First-principles data

## In4As2Se3 in P-6m2
r²SCAN+rVV10 results
density: 5.51 g cm⁻³
formation energy with respect to competing phases: 81 meV atom⁻¹
E_coh per atom: 3.21 eV per atom
density of states at the Fermi energy: 0.01 per eV per atom

## MnScZrS4 (manganese scandium zirconium sulfide) in Imma, (011) slab
r²SCAN results
γ_surf: 0.74 J m-2

## Ru7C in P21
r²SCAN results
enthalpy of formation: 0.20 eV per atom

## CuCoVTiCa in Imm2
r²SCAN results
magnetic moment: 0.17 Bohr magnetons per atom

## ZrGe2N4 in P2_1/m
r²SCAN results
enthalpy of formation: -0.58 eV per atom

## BaFe4O7 (barium iron oxide) in Pmmn
r²SCAN results
shear elastic modulus: 36 GPa
elastic modulus (E): 97 GPa

## Sr3Sc3Sb4 (strontium scandium antimonide) in P4/m
r²SCAN results
enthalpy of formation: -1.02 eV per atom

## cupric oxide (CuO) in Cccm
r²SCAN results
volume magnetization μ_0M: 0.00 T
energy by which FM order is favored over the best competing order: -80 meV per magnetic atom